Computed values

MgZn5CdSe7 (space group Cm) was studied in LDA, where its electron band mass equals 0.10 m0.
NbTa2VC4 (space group Cmmm) was studied in HSE06, where its cell volume per atom equals 10.5 Å³/atom.
Within PBEsol, W3Rh2Pt (space group P3m1) is found to have a cell volume per atom of 14.9 Å³/atom.
Within HISS+SOC, TiAg4Te4 (space group I-42m) is found to have an elastic-constant Debye temperature T_D of 155.4 K.
Within PET-MAD-S 1.6 (machine-learned potential), SnSrCs2Cl6 (space group Fm-3m) is found to have a longitudinal acoustic velocity (polycrystalline average) of 3.361 km/s, a shear sound speed (polycrystalline) of 1.733 km/s and an elastic-constant Debye temperature T_D of 175.7 K.
Sr2PtP (space group Amm2) was studied in r²SCAN, where its E_form equals -1.04 eV/atom.
Ga2CuAgO4 (space group P-6m2) was studied in r²SCAN, where its electron band mass equals 0.46 m0.
ZnCd3TeS3 (space group Pmm2) was studied in DD-r²SCANH+SOC, where its computed band gap E_g equals 1.96 eV.
LaScSbTe (space group R3m) was studied in HSE06, where its computed band gap E_g equals 0.00 eV.
NiPt2W (space group Pmmm) was studied in LDA, where its electronic density of states near the Fermi level (within about 0.2 eV) equals 0.680 states/eV per atom and its mean Fermi velocity ⟨v_F⟩ equals 4.956 10⁵ m/s.
VTe2 (space group P-6m2) (under biaxial strain of +2% in the (0001) plane) was studied in r²SCAN+rVV10, where its net magnetization equals 0.33 μB/atom.
AgKF6 (space group R-3m) (at p = 1.5 GPa) was studied in r²SCAN, where its mean high-frequency relative permittivity equals 2.933 and its long-wavelength index of refraction (isotropic average) equals 1.712.
AlO (space group I4/mmm) was studied in PBEsol, where its largest normal-mode wavenumber at the simulation cell's Brillouin-zone center equals 716.1 cm⁻¹.
Within PBEsol, TaCu3 (space group P4/mmm) is found to have an E_form of 0.08 eV/atom.
Within rev-vdW-DF2, Bi2S2Te (space group C2/m) (ε_[100] = +1.5%, uniaxial) is found to have an E_strain of 1.073 meV/atom and a uniaxial stress (+ tensile, − compressive) of 0.791 GPa.
Within HISS+SOC, ZrYGe (space group P4/nmm) is found to have a computed band gap E_g of 0.00 eV.
Mg2Li2SbAs (space group P4mm) was studied in SCAN, where its cell volume per atom equals 22.2 Å³/atom.
AlGa3BN5 (space group R3m) was studied in LDA, where its computed min. direct gap equals 2.508 eV.
InAuAgBS4 (space group I-4) was studied in PBEsol+D3(BJ) (remark: doubtful: it includes the strain energy of another functional's geometry), where its excess enthalpy over a mechanical mixture of I-4 Ag2InBS4 and I-4 Au2InBS4 equals -0.967 meV/atom.
Within PBEsol, RbAlSe2 (space group I4/mcm) is found to have an arithmetic mean of the Voigt and Reuss shear moduli of 15.35 GPa, a modulus of elasticity (Hill average) of 38.31 GPa, an elastic modulus C11 of 43.01 GPa, an elastic modulus C12 of 12.78 GPa and an elastic modulus C13 of 9.18 GPa.
Within PET-MAD-S 1.6 (machine-learned potential), SnSi7 (space group P-4m2) is found to have a cell volume per atom of 21.8 Å³/atom.
Within HSE06, GaAgGeSe4 (space group I-4) (ε_[100] = -1.2%, uniaxial) is found to have a computed band gap E_g of 2.20 eV. In the lab, unstrained GaAgGeSe4 (tetragonal) shows a band gap of 2.27 eV.
Zn5BeS6 (space group P3m1) was studied in r²SCAN, where its electron band mass equals 0.22 m0.
Ta4C (space group I41/amd) was studied in HSE06, where its cell volume per atom equals 15.6 Å³/atom.